DFT results

Q: What does HSE06//r2SCAN+rVV10 give for the reaction HF(g) → HF(surface, split or whole) on HF/hydroxylated Y2O3(111) (bixbyite, 0.5 HF per nm² adsorbed on a surface with 3.1 bridging OH per nm²) (simulation cell with a 1.94 nm² cross-section parallel to the surface) (remark: not checked against measurements)?
A: The mean reaction energy (from zero up to this coverage) is -2.23 eV.

Q: What does HSE06//r2SCAN+rVV10 give for the reaction N(surface) + 3/2 F2(g) → 3 F(surface) + 1/2 N2(g) on rearranged form of amorphous Si3N4 with F and NH, after replacing 1.7 N per nm² by 3 F each (simulation cell with a 1.16 nm² cross-section parallel to the surface) (remark: not checked against measurements; a rebuilt layer, which a real surface needn't reach; its edge-sharing tetrahedra may be unusually reactive; one patch of a glass that a learned potential made)?
A: The mean reaction energy (from zero up to this coverage) is -11.57 eV.

Task: estimate the rev-vdW-DF2//r2SCAN+rVV10 result for the reaction HBr(g) → HBr(surface, split or whole) on initially bare Ge(100), with buckled dimers (p(2×2)), after adsorbing 3.1 HBr per nm² (1.28 nm² cell) (remark: r2SCAN+rVV10 missed its lab check on metals).
Answer: mean reaction energy (from zero up to this coverage) -1.78 eV and mean reaction energy (from 1.6 per nm² up to this coverage) -1.80 eV

Task: estimate the rev-vdW-DF2//r2SCAN+rVV10 result for the reaction N(g) → N(surface) on initially clean Cu(100) after adsorption of 11.8 N atoms per nm² (simulation cell with a 1.01 nm² cross-section parallel to the surface) (remark: r2SCAN+rVV10 missed its lab check; the slab may be too thin).
Answer: mean reaction energy (from zero up to this coverage) -4.32 eV

Q: What does (RPA+rSE)@PBEsol//r2SCAN+rVV10 give for the reaction HCl(g) → HCl(surface, split or whole) on amorphous Al2O3 with 14.4 HCl nm⁻² adsorbed on the clean surface (simulation cell with a 1.11 nm² cross-section parallel to the surface) (remark: not checked against measurements; a rebuilt layer, which a real surface needn't reach; one patch of a glass that a learned potential made)?
A: The mean reaction energy (from zero up to this coverage) is -0.74 eV.

Task: estimate the rev-vdW-DF2//r2SCAN+rVV10 result for the reaction HBr(g) → HBr(surface, split or whole) on surface formed by adsorbing HBr on bare rutile TiO2(110) at an areal density of 0.9 nm⁻² (simulation cell with a 1.15 nm² cross-section parallel to the surface) (remark: not checked against measurements; sensitive to the slab's thickness).
Answer: mean reaction energy (from zero up to this coverage) -1.38 eV

Task: estimate the r2SCAN+rVV10 result for the reaction 1/2 I2(g) → I(surface) on initially bare Pt(111), after adsorbing 3.7 I per nm² (0.80 nm² cell) (remark: this method missed its lab check; r2SCAN+rVV10's magnetism here may be an artefact).
Answer: mean reaction energy (from zero up to this coverage) -1.93 eV and mean reaction energy (from 1.2 per nm² up to this coverage) -1.86 eV

Q: What does (RPA+rSE)@PBEsol//r2SCAN+rVV10 give for the reaction HF(g) → HF(surface, split or whole) on hydroxylated monoclinic HfO2(-111), with 2.3 terminal OH and 2.3 bridging OH per nm², after adsorbing 4.6 HF per nm² (1.31 nm² cell) (remark: not checked against measurements; a rebuilt layer, which a real surface needn't reach; rSE may overbind here)?
A: The mean reaction energy (from zero up to this coverage) is -1.80 eV.

Q: What does r2SCAN+rVV10 give for the reaction H2S(g) → S(surface) + H2(g) on initially bare Ni(100), after adsorbing 16.7 S per nm² (0.96 nm² cell) (remark: this method missed its lab check; a rebuilt layer, which a real surface needn't reach; its electronic state is in doubt)?
A: The mean reaction energy (from zero up to this coverage) is -1.53 eV.

Task: estimate the RPBE//r2SCAN+rVV10 result for the reaction H2O(g) → O(surface) + H2(g) on initially bare Al(110), after adsorbing 2.2 O per nm² (0.90 nm² cell) (remark: r2SCAN+rVV10 missed its lab check).
Answer: mean reaction energy (from zero up to this coverage) -1.31 eV

Q: What does RPBE//r2SCAN+rVV10 give for the reaction HF(g) → F(surface) + 1/2 H2(g) on initially clean Mo(110) after adsorption of 28.6 F atoms per nm² (simulation cell with a 0.84 nm² cross-section parallel to the surface) (remark: r2SCAN+rVV10 missed its lab check; a rebuilt layer, which a real surface needn't reach)?
A: The mean reaction energy (from zero up to this coverage) is -0.37 eV.

Q: What does RPBE//r2SCAN+rVV10 give for the reaction 1/2 O2(g) → O(surface) on 4H-SiC(0001), with one H on each top Si atom, after adsorbing 12.2 O per nm² (0.98 nm² cell) (remark: r2SCAN+rVV10 missed its lab check on metals; a rebuilt layer, which a real surface needn't reach; on the hexagonally stacked one of this polytype's two terraces)?
A: The mean reaction energy (from zero up to this coverage) is -3.80 eV and the mean reaction energy (from 6.1 per nm² up to this coverage) is -4.31 eV.

Task: estimate the RPBE//r2SCAN+rVV10 result for the reaction 1/2 Cl2(g) → Cl(surface) on Ir(111), with a quarter layer of O in fcc hollows (2×2), after adsorbing 15.7 Cl per nm² (simulation cell with a 1.02 nm² cross-section parallel to the surface) (remark: r2SCAN+rVV10 missed its lab check; a rebuilt layer, which a real surface needn't reach).
Answer: mean reaction energy (from zero up to this coverage) -0.35 eV and mean reaction energy (from 11.8 per nm² up to this coverage) 0.14 eV

Q: What does r2SCAN+rVV10 give for the reaction O(surface) + 1/2 S2(g) → S(surface) + 1/2 O2(g) on initially bare bixbyite In2O3(111), after replacing 3.4 O per nm² by S (simulation cell with a 1.78 nm² cross-section parallel to the surface) (remark: not checked against measurements)?
A: The mean reaction energy (from zero up to this coverage) is 0.47 eV.

Q: What does HSE06//r2SCAN+rVV10 give for the reaction O(surface) + F2(g) → 2 F(surface) + 1/2 O2(g) on rearranged form of fluorinated β-Ga2O3(010), with terminal F and bridging F, after replacing 0.7 O per nm² by 2 F each (simulation cell with a 1.37 nm² cross-section parallel to the surface) (remark: not checked against measurements)?
A: The mean reaction energy (from zero up to this coverage) is -3.65 eV.

Task: estimate the (RPA+rSE)@PBEsol//r2SCAN+rVV10 result for the reaction O(surface) + 2 HF(g) → 2 F(surface) + H2O(g) on surface of amorphous InGaZnO4, initially clean, on which O atoms at an areal density of 7.7 nm⁻² have each been replaced with 2 F (simulation cell with a 1.16 nm² cross-section parallel to the surface) (remark: not checked against measurements; a rebuilt layer, which a real surface needn't reach; one patch of a glass that a learned potential made).
Answer: mean reaction energy (from zero up to this coverage) -1.75 eV

Q: What does RPBE//r2SCAN+rVV10 give for the reaction 1/2 Cl2(g) → Cl(surface) on NiAl(110) + 13.0 Cl/nm² (adsorbed on the bare surface) (simulation cell with a 0.92 nm² cross-section parallel to the surface) (remark: r2SCAN+rVV10 missed its lab check; a rebuilt layer, which a real surface needn't reach)?
A: The mean reaction energy (from zero up to this coverage) is -1.49 eV and the mean reaction energy (from 8.7 per nm² up to this coverage) is -1.45 eV.

Task: estimate the HSE06//r2SCAN+rVV10 result for the reaction H(surface) + HBr(g) → Br(surface) + H2(g) on silicon (100)-(2×1) with a single hydrogen on each dimer atom, after 5.1 H per nm² are replaced by bromine (simulation cell with a 1.18 nm² cross-section parallel to the surface) (remark: r2SCAN+rVV10 missed its lab check on metals).
Answer: mean reaction energy (from zero up to this coverage) -0.66 eV and mean reaction energy (from 3.4 per nm² up to this coverage) -0.56 eV

Task: estimate the r2SCAN+rVV10 result for the reaction HCl(g) → Cl(surface) + 1/2 H2(g) on initially clean Ag(100) after adsorption of 9.0 Cl atoms per nm² (simulation cell with a 1.33 nm² cross-section parallel to the surface) (remark: this method missed its lab check; a rebuilt layer, which a real surface needn't reach).
Answer: mean reaction energy (from zero up to this coverage) -0.80 eV

Q: What does r2SCAN+rVV10 give for the reaction 1/2 Cl2(g) → Cl(surface) on GaAs(110) + 17.7 Cl/nm² (adsorbed on the bare surface) (simulation cell with a 1.35 nm² cross-section parallel to the surface) (remark: this method missed its lab check on metals; a rebuilt layer, which a real surface needn't reach)?
A: The mean reaction energy (from zero up to this coverage) is -1.50 eV and the mean reaction energy (from 13.3 per nm² up to this coverage) is -1.20 eV.

Q: What does RPBE//r2SCAN+rVV10 give for the reaction HF(g) → HF(surface, split or whole) on α-cristobalite SiO2(101) with 4.9 Q3 silanols per nm² before adsorption, after taking up 3.7 HF per nm² (simulation cell with a 1.63 nm² cross-section parallel to the surface) (remark: not checked against measurements)?
A: The mean reaction energy (from zero up to this coverage) is -0.65 eV and the mean reaction energy (from 2.5 per nm² up to this coverage) is -0.38 eV.

Task: estimate the RPBE//r2SCAN+rVV10 result for the reaction Br(g) → Br(surface) on initially clean Au(100) after adsorption of 8.9 Br atoms per nm² (simulation cell with a 1.34 nm² cross-section parallel to the surface) (remark: r2SCAN+rVV10 missed its lab check; a rebuilt layer, which a real surface needn't reach).
Answer: mean reaction energy (from zero up to this coverage) -1.58 eV

Q: What does RPBE//r2SCAN+rVV10 give for the reaction OH(surface) + HCl(g) → Cl(surface) + H2O(g) on AlN(10-10), with one OH on each top Al and one H on each top N, after replacing 2.2 OH per nm² by Cl (0.93 nm² cell) (remark: not checked against measurements; the starting surface has a lower form)?
A: The mean reaction energy (from zero up to this coverage) is -0.09 eV and the mean reaction energy (from 1.1 per nm² up to this coverage) is -0.07 eV.

Q: What does RPBE//r2SCAN+rVV10 give for the reaction H(g) → H(surface) on rearranged form of bare C54-TiSi2(001), after adsorbing 5.1 H per nm² (simulation cell with a 1.57 nm² cross-section parallel to the surface) (remark: not checked against measurements)?
A: The mean reaction energy (from zero up to this coverage) is -2.32 eV.